- gas-phase reaction In(acac)3 → In(acac)2 + acac, acac: acetylacetonato: a collision-limit estimate on PBE0-D3(BJ) (remark: not checked against measurements) maximum possible log10 k∞ at 200 °C, k∞ in s⁻¹ -17.7, maximum possible log10 k∞ at 300 °C, k∞ in s⁻¹ -10.8, maximum possible log10 k∞ at 400 °C, k∞ in s⁻¹ -5.9